Computed values

compound, space group, theory, net magnetization [Bohr magnetons per atom]
MnGeF6, R-3, r²SCAN+U, 0.00
Eu₂SBr₂, "R-3m, no. 166", r²SCAN+rVV10, 2.80
Ag₃CrBr₂Cl₆, "C2/m, no. 12", r²SCAN+U, 0.00
Fe(BF4)F, C2/c, r²SCAN+U, 0.00
scandium sulfide Sc₃S, "Cmcm, no. 63", r²SCAN, 0.00
calcium iridium chloride CaIrCl₆, "C2/m, no. 12", r²SCAN+rVV10, 0.00
SrPuO₂Br, "P2₁/m, no. 11", r²SCAN+U, 0.00
PaFeNiH6, P-6m2, r²SCAN, 0.05